{"formula": "amorphous InZnO_x (In/Zn = 2/1)", "case": "In atom (with a share of the trapped electrons; neighbours O at 2.10, 2.15 and 2.17 Å; nearest metal In at 2.78 Å; 1.88 Å from the defect) at an O vacancy holding one H (charge -1; as H on metal; the missing O was bonded to 3 In; nearest metals In at 1.7 Å, In at 1.9 Å, In at 2.2 Å, In at 3.3 Å and In at 3.7 Å)", "xc": "LAK on r2SCAN geometries", "remark": "such values missed their lab check, which had only other elements; a learned potential made the glass; it may ionize in a larger cell; metals trap two of the electrons, and in HSE06 such forms are almost never as stable as charge +1", "¹¹⁵In quadrupolar coupling constant C_Q [MHz]": -306, "electric field gradient asymmetry parameter": 0.38}
{"formula": "amorphous In-Ga oxide (In:Ga = 1:2)", "case": "In atom (bonded to 5 O at 2.05 to 2.25 Å), defect-free, quenched sample 4", "xc": "r2SCAN", "remark": "such values missed their lab check, which had only other elements; a learned potential made the glass", "¹¹⁵In quadrupolar coupling constant C_Q [MHz]": -156, "electric field gradient asymmetry parameter": 0.48}
{"formula": "amorphous In-Ga-Zn oxide (In:Ga:Zn = 10:1:1)", "case": "In atom (bonded to 5 O and 1 H; to 6 O without the defect; 2.30 Å from the defect) at an O vacancy holding one H (charge +1; as H on metal; the missing O was bonded to 3 In and 1 Ga; nearest metals Ga at 1.9 Å, In at 2.3 Å, In at 2.5 Å, In at 2.8 Å and In at 3.5 Å)", "xc": "HSE06 on r2SCAN geometries", "remark": "such values missed their lab check, which had only other elements; a learned potential made the glass", "¹¹⁵In quadrupolar coupling constant C_Q [MHz]": -397}
{"formula": "amorphous In-Ga-Zn oxide (In:Ga:Zn = 3:1:1)", "case": "In atom (bonded to 6 O at 2.12 to 2.35 Å), defect-free, quenched sample 6", "xc": "HSE06 on r2SCAN geometries", "remark": "such values missed their lab check, which had only other elements; a learned potential made the glass", "¹¹⁵In quadrupolar coupling constant C_Q [MHz]": -80}
{"formula": "amorphous InZnO_x (In/Zn = 5/1)", "case": "In atom (bonded to 5 O at 2.08 to 2.19 Å), non-defective cell, melt-quench realization 5", "xc": "r2SCAN", "remark": "such values missed their lab check, which had only other elements; a learned potential made the glass", "¹¹⁵In quadrupolar coupling constant C_Q [MHz]": 174, "electric field gradient asymmetry parameter": 0.72}
{"formula": "amorphous In-Ga-Zn oxide (In:Ga:Zn = 3:2:1)", "case": "In atom (neighbours O at 1.98, 2.09, 2.12, 2.20 and 2.29 Å; nearest metal Ga at 2.93 Å; 2.26 Å from the defect) at an O vacancy (charge +2; the missing O was bonded to 1 In, 2 Ga and 1 Zn; nearest metals In at 2.3 Å, Zn at 2.4 Å, Ga at 2.6 Å, Ga at 2.7 Å and Ga at 3.1 Å)", "xc": "HSE06 on r2SCAN geometries", "remark": "such values missed their lab check, which had only other elements; a learned potential made the glass", "¹¹⁵In quadrupolar coupling constant C_Q [MHz]": 329, "electric field gradient asymmetry parameter": 0.57}
{"formula": "amorphous InGaO_x (In/Ga = 2/1)", "case": "In atom (with a share of the trapped electrons; neighbours O at 2.12, 2.20 and 2.26 Å; nearest metal Ga at 2.88 Å; 1.81 Å from the defect) at an O vacancy (charge 0; the missing O was bonded to 2 In and 2 Ga; nearest metals In at 1.8 Å, Ga at 1.8 Å, In at 2.1 Å, Ga at 2.3 Å and Ga at 3.7 Å)", "xc": "HSE06 on r2SCAN geometries", "remark": "such values missed their lab check, which had only other elements; a learned potential made the glass", "¹¹⁵In quadrupolar coupling constant C_Q [MHz]": -364, "electric field gradient asymmetry parameter": 0.75}
{"formula": "amorphous InGaO_x (In/Ga = 3/1)", "case": "In atom (bonded to 6 O; 3.98 Å from the defect) at interstitial H (charge -1; as H on metal; nearest metals In at 1.8 Å, In at 2.1 Å, In at 2.8 Å, In at 2.9 Å and In at 3.5 Å)", "xc": "r2SCAN", "remark": "such values missed their lab check, which had only other elements; a learned potential made the glass; usually not the lowest form at this charge", "¹¹⁵In quadrupolar coupling constant C_Q [MHz]": 183, "electric field gradient asymmetry parameter": 0.55}
{"formula": "amorphous In2O3 (a-In2O3)", "case": "In atom (neighbours O at 2.09, 2.19, 2.21, 2.22 and 2.29 Å; H at 1.87 Å; nearest metal In at 3.02 Å; 1.87 Å from the defect) at an O vacancy with one H 2.6 Å away (charge -1; as H on metal; the missing O was bonded to 4 In; the metals nearest to the vacant site are In at 1.8 Å, In at 2.1 Å, In at 2.3 Å, In at 3.0 Å and In at 3.9 Å)", "xc": "LAK on r2SCAN geometries", "remark": "such values missed their lab check, which had only other elements; a learned potential made the glass; it may ionize in a larger cell; metals trap two of the electrons, and in HSE06 such forms are almost never as stable as charge +1", "¹¹⁵In quadrupolar coupling constant C_Q [MHz]": 231, "electric field gradient asymmetry parameter": 0.14}
{"formula": "amorphous InZnO_x (In/Zn = 1/2)", "case": "In atom (bonded to 6 O; 2.66 Å from the defect) at interstitial H (charge +1; as a hydroxyl; nearest metals Zn at 2.4 Å, Zn at 2.5 Å, In at 2.7 Å, In at 2.7 Å and Zn at 3.0 Å)", "xc": "LAK on r2SCAN geometries", "remark": "such values missed their lab check, which had only other elements; a learned potential made the glass", "¹¹⁵In quadrupolar coupling constant C_Q [MHz]": 231}